Formula	Space group	System	Functional	Remark	Result
Y16MgRu15O48	P-1	-	DFT (r2SCAN)	the magnetic order is undecided	magnetic moment 0.2 μB/atom
MgPdTe	Pnma	-	DFT (r2SCAN)	-	computed E_g (direct) 0.15 eV; computed electronic band gap E_g with SOC included 0.00 eV
Cu12Sb3AsS16	Amm2	(201) surface	DFT (r2SCAN)	-	specific surface energy 0.3 J/m2
Sc6Al2O	Fm-3m	-	DFT (r2SCAN)	the magnetic order is undecided	highest magnetic moment on any atom 0.14 μ_B; saturation magnetic polarisation J_s 0.00 T; magnitude of the spin polarisation of the Fermi-level density of states 0.00 %; lowest energy among non-FM spin configurations, referenced to FM -1 meV per magnetic atom
(010)-oriented In3AsSe3 surface	Cm	-	r2SCAN+rVV10	-	ionization potential (IP) 5.5 eV
Sm2Pd4Ga3	Cmce	-	DFT (r2SCAN)	4f moments left out	magnetic moment 0.0 μB/atom
Ni4PdPt3	P4mm	-	DFT (r2SCAN)	-	heat of formation -0.1 eV per atom
Sc3GaN	Pm-3m	-	phonons alone in r2SCAN, at 300 K	-	electron MFP at 300 K from r²SCAN 9.1 nm
(010)-oriented Hf2Ni3Al5 surface	Cmc2_1	no spin	DFT (r2SCAN)	-	specific surface energy 1.9 J/m2
Bi2FeO6	P321	(10-10) surface	r2SCAN+U+rVV10	-	specific surface energy 1.0 J/m2
MgInCrSe4	Imma	-	DFT (r2SCAN)	-	atomic volume 24 Å^3/atom
Li3MgAl8	P3m1	-	DFT (r2SCAN)	-	atomic volume 18 Å^3/atom
Zn2SiSe4	I-42m	-	DFT (r2SCAN)	-	lowest energy change on exchanging the positions of two dissimilar atoms 1.58 eV
(023)-oriented Zr4SiC2 surface	Cmcm	-	DFT (r2SCAN)	-	workfunction 3.5 eV
Sc2CO	R-3m	-	the study of doping limits (r2SCAN, against HSE06's band edges)	-	n-type doping limit below the conduction band minimum -0.84 eV; E_F − E_V at the p-type doping limit 0.40 eV
(111)-oriented HfRhCu2 surface	I4/mmm	-	r2SCAN+rVV10	-	specific surface energy 2.4 J/m2